formula & space group & method & remark & ΔE$_{f}$ [eV atom⁻¹] \\
\hline
Mn$_{3}$S$_{2}$Se & P6$_{3}$mc & r²SCAN & doubtful & -0.99 \\
Zn5SnSe4Te2 & Pmm2 & GGA-PBEsol & - & -0.13 \\
NbSb$_{2}$Si$_{2}$Zr & P4mm & MS-PBEl & - & -0.53 \\
BaMgO$_{6}$TaY & F$\bar{4}$3m & AM05 & doubtful: it includes the strain energy of another functional's geometry & -3.00 \\
Mg2CdZn2Te5 & I-4m2 & GGA-PBEsol & - & -0.55 \\
Cr$_{5}$Ga$_{2}$Ti & P$\bar{4}$m2 & GGA-PBEsol & - & -0.10 \\
GeSiTi$_{2}$V$_{2}$ & I4mm & r²SCAN & - & -0.67 \\
Al$_{5}$HfRh$_{2}$ & Cm & r²SCAN & - & -0.54 \\